formula  symmetry  case  theory  result  experiment
MgGa2Al  Pnma, No. 62  -  r2SCAN+rVV10  density 4.43 g/cm³; energy above competing phases 52 meV/atom; cohesive energy 2.97 eV/atom; states at Fermi level 0.30 per eV per atom  -
vanadium arsenide  P6_3/mmc, No. 194  -  r2SCAN+rVV10  density 6.47 g/cm³; cohesive energy 4.67 eV/atom; states at Fermi level 0.311 per eV per atom  VAs (Pnma): density = 6.28 g/cm³
Tl2MoF5  Pnma  -  r2SCAN+U  density 7.05 g/cm³; energy above competing phases -20 meV/atom  -
Fe3Ni4Ga  I4/mmm, No. 139  -  r²SCAN  density 8.58 g/cm³; energy above competing phases 24 meV/atom; cohesive energy 4.59 eV/atom; states at Fermi level 0.50 per eV per atom  -
PtSbTe  P2_13, No. 198  -  r2SCAN+rVV10  density 10.40 g/cm³; energy above competing phases 49 meV/atom; cohesive energy 4.24 eV/atom; states at Fermi level 0.43 per eV per atom  -
Sc3PS2  Immm, No. 71  -  r²SCAN  density 3.52 g/cm³; energy above competing phases -5 meV/atom; cohesive energy 5.59 eV/atom; states at Fermi level 0.42 per eV per atom  -
tungsten  -  -  r²SCAN  density 19.19 g/cm³; cohesive energy 7.97 eV/atom; states at Fermi level 0.375 per eV per atom  density = 19.3 g/cm³ (cubic), cohesive energy = 849.8 kJ/mol, or 8.808 eV per atom (sublimation enthalpy to atoms at 298 K)
SrCaTi2O6  Cmcm, No. 63  -  r²SCAN  density 4.59 g/cm³; energy above competing phases 15 meV/atom; cohesive energy 6.45 eV/atom  -
In7Ga25N32  P-43m, No. 215  no spin  r2SCANh  density 6.41 g/cm³  -
Y2HfO5  Cmcm  -  r²SCAN  density 5.84 g/cm³; energy above competing phases 50 meV/atom; cohesive energy 7.43 eV/atom  -
Rb2MgI4  I4/mmm, No. 139  -  r2SCAN+rVV10  density 3.92 g/cm³; energy above competing phases 38 meV/atom; cohesive energy 2.80 eV/atom  -
Li2Pd3Sn2  R3m, No. 160  -  r2SCAN+rVV10  density 8.01 g/cm³; energy above competing phases 18 meV/atom; cohesive energy 3.96 eV/atom; states at Fermi level 0.26 per eV per atom  -
YAg3Te3  R-3  -  r2SCAN+rVV10  density 6.94 g/cm³; energy above competing phases 12 meV/atom; cohesive energy 3.68 eV/atom  -
Ba4CaAu2O8  I4/mmm, No. 139  -  r²SCAN  density 7.37 g/cm³; energy above competing phases 101 meV/atom; cohesive energy 4.69 eV/atom  -
trigonal zirconium molybdate  P-31c, No. 163  -  r2SCAN+D4  density 3.93 g/cm³; energy above competing phases 12 meV/atom  ZrMo2O8 (monoclinic, C2/c): density = 4.771 g/cm³ (powder, X-ray density, X-ray diffraction)
Ti16SiC8As7  P-6m2  -  r²SCAN  density 5.56 g/cm³; energy above competing phases 27 meV/atom; cohesive energy 6.00 eV/atom; states at Fermi level 0.53 per eV per atom  -
RbPr2Te3  P-3m1, No. 164  -  r2SCAN+rVV10  density 5.65 g/cm³; energy above competing phases 1 meV/atom; states at Fermi level 0.29 per eV per atom  -
Hf7Pd16PtSn8  Fm-3m, No. 225  -  r²SCAN  density 12.17 g/cm³; energy above competing phases 110 meV/atom; cohesive energy 5.11 eV/atom; states at Fermi level 0.29 per eV per atom  -
BaCu2GeSe4  P3_121, No. 152  -  r2SCAN+rVV10  density 5.51 g/cm³; energy above competing phases 10 meV/atom; cohesive energy 4.01 eV/atom  BaCu2GeSe4 (trigonal, P31): density = 5.451 g/cm³ (from X-ray cell)
CaZr2Ir2  I4/mmm, No. 139  -  r²SCAN  density 10.12 g/cm³; energy above competing phases 164 meV/atom; cohesive energy 6.16 eV/atom; states at Fermi level 0.64 per eV per atom  -
Hf2Al3  Fdd2, No. 43  -  PBEsol  density 8.20 g/cm³; energy above competing phases 12 meV/atom; states at Fermi level 0.48 per eV per atom  density = 8.036 g/cm³ (X-ray)
HfZr2N4  I-42d, No. 122  -  r²SCAN  density 8.99 g/cm³; energy above competing phases 72 meV/atom; cohesive energy 7.03 eV/atom  -
Hf2ZrSb  I-4, No. 82  -  r²SCAN  density 10.49 g/cm³; energy above competing phases -4 meV/atom; cohesive energy 5.74 eV/atom; states at Fermi level 0.55 per eV per atom  -
Sb4SiTe7  P-3m1, No. 164  -  r2SCAN+D4  density 6.19 g/cm³; energy above competing phases 66 meV/atom  -
Y2MnFeO6  P2_1/c, No. 14  -  r2SCAN+U  density 5.65 g/cm³; energy above competing phases 20 meV/atom  -
vanadium diselenide  P6_3/mmc, No. 194  -  optB88-vdW  density 5.65 g/cm³; energy above competing phases -54 meV/atom; states at Fermi level 0.48 per eV per atom  -
Pt32O  Pm-3m, No. 221  no spin  r²SCAN  density 20.73 g/cm³; cohesive energy 5.49 eV/atom; states at Fermi level 1.833 per eV per atom  -
Ag2ZnSnSeS3  Cm, No. 8  -  r²SCAN  density 5.04 g/cm³; energy above competing phases 25 meV/atom; cohesive energy 3.18 eV/atom  -
HfAl2Ge  I-4m2, No. 119  -  r2SCAN+rVV10  density 7.63 g/cm³; energy above competing phases 66 meV/atom; cohesive energy 4.92 eV/atom; states at Fermi level 0.21 per eV per atom  -
Sc6SeS5  C2/m  -  r²SCAN  density 3.88 g/cm³; energy above competing phases 31 meV/atom; cohesive energy 5.51 eV/atom; states at Fermi level 0.47 per eV per atom  -
PuCu5Al7  Imm2, No. 44  -  r²SCAN  density 6.54 g/cm³; energy above competing phases -9 meV/atom; cohesive energy 4.03 eV/atom; states at Fermi level 0.30 per eV per atom  -
SrGa2B2O7  Cmcm, No. 63  -  r²SCAN  density 4.29 g/cm³; energy above competing phases 5 meV/atom; cohesive energy 5.88 eV/atom  -